First-principles data

In2TeSe (C2/m), sheet, 2 layers; LDA; mean electron mass 0.35 m_e
LaIrGe3 (I4mm), Si(Ge) center (4-fold site), 6.67% Si; r²SCAN; density of states within about 0.4 eV of the Fermi level 0.286 states/eV per atom
ScAgGe (P-62m); rev-vdW-DF2; density of states within about 0.2 eV of the Fermi level 0.192 states/eV per atom
AuAg2 (P-3m1); revPBE; volume 18.6 Å³/atom